We ran DFT (PBEsol) on MgHfNbC (space group P2/c) (2 + 2 superlattice) and found that its N(E) within ~0.4 eV of EF is 0.589 states/eV per atom. When Nb2Pd3Pt3 (space group Pmmm, No. 47) (superlattice with a 1 + 1 repeat) is calculated with r2SCAN meta-GGA, the N(E) within ~0.4 eV of EF is 0.476 states/eV per atom. We ran r2SCAN-L on BaGeHg (space group P63/mmc, No. 194) and found that its N(E) within ~0.4 eV of EF is 0.267 states/eV per atom. We ran OFR2 on Ag3Al2Cu3 (space group P21/m, No. 11) (superlattice with a 2 + 2 repeat) and found that its N(E) within ~0.4 eV of EF is 0.299 states/eV per atom. We ran N12 on Ge3Y (space group Cmcm, No. 63) and found that its N(E) within ~0.4 eV of EF is 0.328 states/eV per atom. When CrNi6W (space group P4/mmm, No. 123) (superlattice with a 1 + 1 repeat) is calculated with LAK, the N(E) within ~0.4 eV of EF is 1.390 states/eV per atom. When WPd2Au (space group R-3m) is calculated with OFR2, the N(E) within ~0.4 eV of EF is 0.743 states/eV per atom. We ran HSE06 hybrid DFT on AuCuSn (space group I4/mmm, No. 139) and found that its N(E) within ~0.4 eV of EF is 0.255 states/eV per atom. We ran DFT-LDA on CrLi2Se4Ti (space group P2/m, No. 10) and found that its N(E) within ~0.4 eV of EF is 0.535 states/eV per atom, its spin polarisation near the Fermi level is 36.01 % and its largest single-site spin moment (m_max) is 3.036 Bohr magnetons. When Pd2AlGa (space group P4/mmm) (2 + 2 superlattice) is calculated with HSE06 hybrid DFT, the N(E) within ~0.4 eV of EF is 0.263 states/eV per atom, the Poisson's ratio (Voigt–Reuss–Hill average) is 0.382, the aggregate compressional wave velocity VP is 4.850 km s⁻¹, the transverse sound velocity vt of the polycrystalline aggregate is 2.120 km s⁻¹ and the Debye temperature ΘD from the average sound velocity is 292.8 K. When Ba2NbO6Zr (space group Pmma, No. 51) (superlattice with a 2 + 2 repeat) is calculated with SCAN+rVV10, the N(E) within ~0.4 eV of EF is 0.159 states/eV per atom. We ran vdW-DF3-opt2 on GePd2Pt2Si (space group P4mm, No. 99) (superlattice with a 1 + 1 repeat) and found that its N(E) within ~0.4 eV of EF is 0.208 states/eV per atom.